formula, symmetry, theory, result
Mg2AlGa3O8, R-3m, MACE-MPA-0 (machine-learned potential), second-order elastic constant C44 67.41 GPa; Voigt-Reuss-Hill Poisson ratio ν_VRH 0.296; longitudinal sound speed in the polycrystalline material 7.569 km s⁻¹; transverse acoustic velocity vT in polycrystalline form 4.071 km s⁻¹; elastic Debye temperature θD 618.2 K
Na3InP2O8, C2/m, r²SCAN, hole effective mass (harmonic mean over directions) 2.079 mₑ